First-principles data

With r2SCAN-D4/SMD//B3LYP-D4, we obtain for aqueous-phase scission of the silicon–oxygen bond in Si(OH)₃-OSiH₃ (a molecular model for SiO₂) by the HF₂⁻ ion (1 further explicit water, etchant at 1 mol/L, associative path) (remark: this method missed its lab check; the change with temperature is unreliable; with so few waters the separated reactants lie too high, so the etchant seems too reactive) a log10 of the Eyring rate per bond in s⁻¹ (80 °C, 1 mol/L of etchant) of 6.2.
With HSE06 on r2SCAN+rVV10 geometries, we obtain for P42/nmc tetragonal HfO₂, Sr on 3.12% of cation sites, compensating O vacancies on 1.56% of O sites (ε_xx = ε_yy = +1% referred to the polar phase's (111) plane, this phase's own lowest-energy orientation, one SQS realization, Hf₃₁SrO₆₃) (remark: not checked against measurements; the tetragonal cell is distorted, and is tetragonal only on average) a highest filled level relative to the polar Pca21 film's (aligned at the anions) of 0.02 eV and a lowest empty level relative to the polar Pca21 film's (aligned at the anions) of 0.68 eV.
With HSE06 on r2SCAN geometries, we obtain for a Ga atom (bonded to 5 O; 3.39 Å from the defect) at an O vacancy holding one H (charge -1; as H on metal; the missing O was bonded to 1 In, 2 Ga and 1 Zn; nearest metals Zn at 1.5 Å, Ga at 1.8 Å, Ga at 2.1 Å, Zn at 2.6 Å and In at 3.6 Å) in a-In–Ga–Zn–O with cation ratio In:Ga:Zn = 2:3:1 (remark: such values missed their lab check; a learned potential made the glass; metals trap two of the electrons, and in HSE06 such forms are almost never as stable as charge +1) a quadrupole coupling C_Q of ⁷¹Ga of -29.9 MHz.
With r2SCAN+rVV10, we obtain for the etch step Br2(g) → Br (on 1 Hf and 1 O) + Br (on 2 Hf) (Br2 breaking its Br-Br bond) on clean monoclinic HfO₂(001) surface (in-plane supercell area: 1.06 nm2) (remark: the saddle covers only a later part of the step; the surface is metastable, as it has a lower form) a zero-point correction to the activation barrier (from the adsorbed state) of -0.02 eV and a zero-point correction to the transition-state energy (relative to the separated reactants) of 0.01 eV.
With transition-state theory on r2SCAN+rVV10 (no better than guessing on published processes), we obtain for the initial uptake of HfCl4 with no inhibitor on bare Cu(111) versus β-Si3N4(0001) with 6.0 Si-H and 6.0 NH per nm² (precursor partial pressure 10 Pa) (remark: this method missed its lab check on sticking probabilities; first steps on ideal surfaces, not a film's selectivity; the limits are for a further step that takes 1 s or no time; this approach missed its lab check on selectivity; uptake on H-terminated Si3N4 may be too low) a lower limit of log10 of the uptake rate on Cu(111) over that on H-terminated Si3N4 (150 °C) of 14.3, a lower limit of log10 of the uptake rate on Cu(111) over that on H-terminated Si3N4 (250 °C) of 9.5, a lower limit of log10 of the uptake rate on Cu(111) over that on H-terminated Si3N4 (350 °C) of 6.2, a upper limit of log10 of the uptake rate on Cu(111) over that on H-terminated Si3N4 (150 °C) of 24.3, a upper limit of log10 of the uptake rate on Cu(111) over that on H-terminated Si3N4 (250 °C) of 20.6 and a upper limit of log10 of the uptake rate on Cu(111) over that on H-terminated Si3N4 (350 °C) of 18.1.
With ωB97M-V//PBE0-D3(BJ), we obtain for the gas-phase reaction SnCl3(OAc) → SnCl3 + OAc (remark: not checked against measurements) a bond dissociation enthalpy at 298 K of 359.8 kJ/mol, a Gibbs energy of reaction at 298 K and 1 bar of 303 kJ/mol, a Gibbs energy of reaction at 500 K and 1 bar of 263 kJ/mol and a Gibbs energy of reaction at 700 K and 1 bar of 224 kJ/mol.
With rev-vdW-DF2//r2SCAN+rVV10, we obtain for the reaction [C2H2N3]H* + Hf(NMe2)4 → [C2H2N3]Hf(NMe2)3* + HNMe2 (Hf(NMe2)4 = tetrakis(dimethylamido)hafnium) at a full inhibitor layer of 1,2,4-triazole (bound by triazole → C2H3N3*; 3.8 per nm²) on clean ruthenium (0001) surface (1.57 nm² periodic slab model) (remark: not checked against measurements) a transition-state energy (relative to the separated reactants) of 0.43 eV, an activation barrier (from the adsorbed state) of 1.19 eV, a reaction energy (from the separated reactants to the adsorbed products) of 0.26 eV and a reaction energy (from the separated reactants to the separated products) of -0.16 eV.
Calculations on a Zn atom (bonded to 3 O and 1 H; to 4 O without the defect; 1.68 Å from the defect) at interstitial H (charge -1; as H on metal; nearest metals Zn at 1.6 Å, Zn at 1.7 Å, Ga at 3.7 Å, In at 3.8 Å and Zn at 3.9 Å) in amorphous InGaZnO4 of low density (4.75 g/cm³) with r²SCAN (remark: not checked against measurements; a learned potential made the glass; usually not the lowest form at this charge; includes a lasting rearrangement of the glass; without the cell's charged background, about 0.2 eV higher per unit of positive charge; with the core hole its sign may differ) yield an initial-state Zn 1s binding-energy shift (relative to its element's mean in the defect-free film) of 0.45 eV and an initial-state Zn 1s binding-energy shift (relative to the same atom without the defect) of 0.72 eV.
Calculations on rutile-phase TiO₂ containing 1 W in place of Ti and 2 N in place of O per 8 formula units (most stable of the configurations tested, unstressed, monoclinic Cm, axes as in ideal rutile with a ≤ b) with PBEsol (remark: not checked against measurements; the cell is polar, so this may be a frozen ferroelectric's response; undoped rutile TiO2 comes out much too soft; includes local shifts around the defects) yield an ionic polarization from formal charges of 21.6 μC/cm².
Calculations on the reaction Br* + H* → HBr(g) (recombinative desorption) at two neighbouring top atoms (Ge-Br and Ge-H) on Ge(111) surface with its remaining dangling bonds terminated by H (1.25 nm² simulation cell) with HSE06-D3(BJ)//r2SCAN+rVV10 (remark: r2SCAN+rVV10 missed its lab check on barriers; no saddle was found) yield an activation barrier of 2.65 eV.
With PBE0-D3(BJ)/SMD//B3LYP-D4, we obtain for the aqueous oxidation of the Si-Si bond of Si(OH)-Si across the dimer of a nine-atom cage cut from Si(100) and capped with H (a cluster model of silicon) by HO2⁻ (3 extra explicit H2O, [etchant] = 1 M, multistep oxidation pathway) (remark: this method missed its lab check) a Gibbs energy of the reactant complex relative to the separated reactants (25 °C) of -24.2 kJ/mol, a Gibbs energy of the first transition state relative to the separated reactants (Si-O forms, 25 °C) of 20.5 kJ/mol, a Gibbs energy of the intermediate relative to the separated reactants (adduct, 25 °C) of -4.2 kJ/mol, a Gibbs energy of the second transition state relative to the separated reactants (Si-O forms, Si-Si breaks, O-O breaks and H transfer, 25 °C) of 8.3 kJ/mol and a Gibbs energy of the product complex relative to the separated reactants (25 °C) of -492.1 kJ/mol.
Calculations on a surface Mo atom (bonded to H and 10 Mo, and to 2 C of the adsorbate; 0.1 Å above the adsorbate-free surface's top heavy atom) beside the adsorbed product of the step ZnEt2 → ZnEt* + Et* on adsorbate-free Mo(110) (0.89 nm⁻² coverage) with RPBE ΔSCF on r2SCAN+rVV10 geometries (remark: its lab check passed, but had no case like this; the product may have lower forms) yield a core-level Mo 3d5/2 binding energy (from the Fermi level, calibrated to one measured line) of 227.85 eV and a core-level Mo 3d5/2 binding-energy shift (relative to the substrate's own line) of -0.05 eV.
Calculations on gaseous MoH2Cl4⁻ (doublet, rearranged, anion of: tetrachlorodihydridomolybdenum) with ωB97X-D3(BJ) yield a lowest Hirshfeld spin population on one Cl atom of 0.01 and a highest Hirshfeld spin population on one Cl atom of 0.06.
With ωB97M-V//ωB97X-D3(BJ), we obtain for gaseous Mo(allyl)(CO)2⁺ (cation of: (allyl)dicarbonylmolybdenum) a ground-state spin multiplicity of 1.
Calculations on an O atom (bonded to 3 Ga; 2.81 Å from the defect) at an O vacancy (charge 0; the missing O was bonded to 3 Ga; nearest metals Ga at 1.4 Å, Ga at 1.5 Å, Ga at 2.3 Å, Ga at 3.2 Å and Ga at 3.6 Å) in amorphous Ga₂O₃ with r²SCAN (remark: not checked against measurements; a learned potential made the glass; with the core hole its sign may differ) yield an initial-state O 1s binding-energy shift (relative to its element's mean in the defect-free film) of -0.21 eV and an initial-state O 1s binding-energy shift (relative to the same atom without the defect) of -0.03 eV.
With optB86b-vdW, we obtain for an antiparallel bilayer of SnS2 on ZrS2 in AbC CbA stacking (atomic planes listed from the bottom, A/B/C for anions, layers strained to share one in-plane unit cell) (remark: not checked against measurements; sensitive to the choice of valence shells) an energy relative to AbC AcB stacking of 76.19 meV per unit cell and an interlayer spacing between the facing atomic planes of 3.541 Å.